Computed values

Compound	Space group	Theory	Remark	Mean electron effective mass [electron masses]
As4Ga5Sb	I-4	r2SCAN+SOC	-	0.04
I2O2Sn3	C2/m	SCAN+rVV10	-	0.30
YScN2	Pmmn	DFT-r2SCAN	doubtful	0.22
Li2Se2Sr	P-3m1	PBEsol+D3(BJ)	-	0.61
Ag2Cs2HgSe4Zn	C222	DFT-PBEsol	doubtful: it relaxed to a cell whose proportions differ from the given one's by over 8%	0.11
Ga5P2Sb3	Imm2	DFT-r2SCAN	-	0.07
GaIrSrTi	F-43m	DFT (LDA)	doubtful	0.88
Sr2PtO4	Cmmm	DFT-r2SCAN	-	1.63
MgS2SeTeZn3	Pm	DFT-PBEsol	-	0.13
Cd2GeS4	I-4	DFT-r2SCAN	-	0.23
La2O8ScY	Cm	DFT-PBEsol	doubtful	1.64
O4SiZn2	Cmmm	DFT-PBEsol	-	0.25